{"compound": "HfZrN2", "space_group": "I41/amd", "system": "(001) surface, 4.5 Å film", "method": "vdW-DF-cx", "remark": "doubtful: it includes the strain energy of another functional's geometry", "surface formation energy [J/m2]": 2.00}
{"compound": "In5GaP6", "space_group": "P31m", "system": "(10-10) surface, 12.5 Å film", "method": "PW91", "remark": "doubtful: it includes the strain energy of another functional's geometry", "surface formation energy [J/m2]": 0.54}
{"compound": "(100)-oriented beta-NiAs2 surface", "system": "9.3 Å film", "method": "PBEsol", "surface formation energy [J/m2]": 1.45}
{"compound": "(11-20)-oriented Ga1 Li1 Se2 surface", "space_group": "R3m", "system": "16.2 Å film", "method": "PBEsol", "remark": "doubtful: it includes the strain energy of another functional's geometry", "surface formation energy [J/m2]": 0.23}
{"compound": "(101)-oriented tetragonal BaFe2As2 surface", "space_group": "I4/mmm", "system": "7.5 Å film", "method": "PBEsol", "remark": "doubtful: a missing or small moment may come from starting with too little spin, or none", "surface formation energy [J/m2]": 1.24}
{"compound": "(001)-oriented Ag2 C1 O3 surface", "space_group": "P21/m", "system": "14.8 Å film", "method": "PBE", "remark": "doubtful: it includes the strain energy of another functional's geometry", "surface formation energy [J/m2]": 0.35}
{"compound": "ZrTiCu2", "space_group": "P4/mmm", "system": "(110) surface, 6.7 Å film", "method": "PBE", "surface formation energy [J/m2]": 1.68}
{"compound": "(100)-oriented ordered W0.5Mo0.5 surface", "space_group": "Cmmm", "system": "11.0 Å film", "method": "MACE-MPA-0 (machine-learned potential)", "surface formation energy [J/m2]": 3.65}